First-principles data

| compound | symmetry | system | experiment | method | remark | result |
|---|---|---|---|---|---|---|
| TaWS4 | - | freestanding sheet, biaxial in-plane strain ε = +4.5% | - | DFT (PBE) | - | lowest zone-centre optic mode frequency (negative when imaginary) 107.3 cm-1 |
| ZrTi2MoSi8 | C222 | - | - | SevenNet-0 (machine-learned potential) | - | lowest zone-centre optic mode frequency (negative when imaginary) 107.1 cm-1 |
| rhombohedral Cr3ReSi4 | #146 | - | - | MACE-MPA-0 (machine-learned potential) | - | lowest zone-centre optic mode frequency (negative when imaginary) 135.6 cm-1 |
| tetragonal Ca2TiSnO6 | #99 | at the lattice parameters of Pb2TiSnO6 | - | DFT (PBEsol) | - | lowest zone-centre optic mode frequency (negative when imaginary) -79.74 cm-1; average high-frequency dielectric constant 4.885; directionally averaged long-wavelength refractive index 2.210; birefringence (n_e − n_o) -0.030 |
| cubic Fe3Al | #225 | - | - | PET-OMat-S (machine-learned potential) | - | lowest zone-centre optic mode frequency (negative when imaginary) 200.1 cm-1 |
| monoclinic In3SbSe3Te3 | #6 | - | - | r2SCAN+rVV10 | - | lowest zone-centre optic mode frequency (negative when imaginary) 34.16 cm-1 |
| monoclinic HfNbTi2O8 | #12 | - | - | MACE-MPA-0 (machine-learned potential) | - | lowest zone-centre optic mode frequency (negative when imaginary) -123.7 cm-1 |
| orthorhombic SnHfO4 | #65 | at the lattice parameters of SnGeO4 | - | PET-OMat-S+D3(BJ) (machine-learned potential) | - | lowest zone-centre optic mode frequency (negative when imaginary) -162.2 cm-1 |
| rhombohedral MgZnSe2 | #166 | pressure: 0.5 GPa | - | DFT (PBE) | - | lowest zone-centre optic mode frequency (negative when imaginary) 43.68 cm-1 |
| Cs2SeBr6 | Fm-3m | -2.4% uniaxial strain along [111] | - | DFT (PBEsol) | - | lowest zone-centre optic mode frequency (negative when imaginary) 35.44 cm-1; average high-frequency dielectric constant 4.603; directionally averaged long-wavelength refractive index 2.145 |
| hexagonal MnSe | #194 | biaxially strained by +1.5% in the (10-10) plane | - | DFT (PBEsol) | - | lowest zone-centre optic mode frequency (negative when imaginary) 88.69 cm-1 |
| monoclinic NaOH | - | biaxially strained by +1% in the (001) plane | unstrained NaOH (orthorhombic, Cmcm): refractive index 1.457 (at 589 nm, least principal value) | DFT (r2SCAN) | - | lowest zone-centre optic mode frequency (negative when imaginary) -268.0 cm-1; average high-frequency dielectric constant 2.234; directionally averaged long-wavelength refractive index 1.495 |
| tetragonal BaLiAgGeSe4 | #82 | +1% uniaxial deformation along [001] | - | DFT (PBEsol) | - | lowest zone-centre optic mode frequency (negative when imaginary) 38.18 cm-1 |
| tetragonal Ru2PtCuAl2 | #115 | - | - | MACE-MPA-0 (machine-learned potential) | - | lowest zone-centre optic mode frequency (negative when imaginary) -104.8 cm-1 |
| CuFeP | P-62m | - | - | SevenNet-l3i5 (machine-learned potential) | - | lowest zone-centre optic mode frequency (negative when imaginary) -105.4 cm-1 |
| orthorhombic Ba3Ti2SnO9 | #35 | - | - | rigid-ion Morse (force field) | doubtful | lowest zone-centre optic mode frequency (negative when imaginary) 94.23 cm-1 |